Simulation summary

crystal, case, functional, remark, IR intensity per cell summed over both in-plane directions [km/mol]
α-cristobalite SiO₂(101) surface with 4.9 single silanol groups per nm², "band of the Si-O stretch of OH bonded to Si (mixed with the bend of OH bonded to Si; motion of the slab's own bonds; the lower in wavenumber of 2 such; 2 modes per cell) at the reacting site before the step O-SiMe3* + SiH(NMe2)3 → O-SiH(NMe2)2* + SiMe3(NMe2) (earlier: SiMe3(NMe2) binds at O-H and loses NMe2 as HNMe2), simulation cell of 1.6 nm²", DFT-PBEsol, "not checked against measurements; rough, from few k-points", 300